Simulation summary

compound; case; method; remark; result
α-quartz SiO2(0001) with 9.7 geminal silanols per nm²; etch step (*O)2Si(OH)2 + HF(g) + H2O(g) → (*O)SiF(OH)2 + *OH + H2O(g) (HF breaking the Si-O back bond, with H2O as the proton's relay), 1.44 nm² cell; ωB97M-V//r2SCAN+rVV10 with a CCSD(T) cluster correction; r2SCAN+rVV10 missed its lab check on barriers; "activation energy E_a, referenced to the adsorbed state 1.52 eV; energy of the TS referenced to the separated reactants 0.63 eV; reverse activation energy from the adsorbed products 0.64 eV"
Si(100)-(2×1), with one H on each dimer atom; "etch step F2(g) → F (on a further Si and a further Si) + F (on the site's own Si), with the surface's Si-Si parted (the first reaction of F2 near the Si-Si back bond of (*Si)2SiF2; once the site has reacted with 1 HF), 1.18 nm² cell"; r2SCAN+rVV10; "this method missed its lab check on barriers; another bond may react more easily; no saddle was found"; energy barrier from the start of the reaction path 0.00 eV